[r2SCAN] BeB2C2(010) [Pmmn]: electron affinity χ from a semilocal functional = 3.23 eV, E_vac − E_VBM (semilocal DFT) = 3.64 eV
[r2SCAN+rVV10] Zn2NBr(011) [Pnma]: electron affinity χ from a semilocal functional = 4.36 eV, E_vac − E_VBM (semilocal DFT) = 6.91 eV
[r2SCAN+rVV10] AuPbO2(100) [P-1] (remark: about 0.4 eV more on a face of like energy): electron affinity χ from a semilocal functional = 4.23 eV, E_vac − E_VBM (semilocal DFT) = 4.67 eV
[r2SCAN+rVV10] Al2RaO4(0001) [P6322] (remark: from the mean of two faces 1.3 eV apart): electron affinity χ from a semilocal functional = 1.52 eV, E_vac − E_VBM (semilocal DFT) = 5.72 eV
[r2SCAN+rVV10] MgHfO3 [R3c], (11-20) surface (remark: about 0.4 eV less on a face of like energy): electron affinity χ from a semilocal functional = 1.82 eV, E_vac − E_VBM (semilocal DFT) = 7.70 eV
[r2SCAN+rVV10] YVO3 [Pnma], (100) surface (remark: about 0.8 eV less on a face of like energy): electron affinity χ from a semilocal functional = 3.47 eV, E_vac − E_VBM (semilocal DFT) = 3.70 eV
[r2SCAN] Ga2Si2O7(100) [P21/c]: electron affinity χ from a semilocal functional = 4.43 eV, E_vac − E_VBM (semilocal DFT) = 9.02 eV
[r2SCAN+rVV10] AgIn3Sb2Te2 [P-4m2], (001) surface: electron affinity χ from a semilocal functional = 4.63 eV, E_vac − E_VBM (semilocal DFT) = 4.87 eV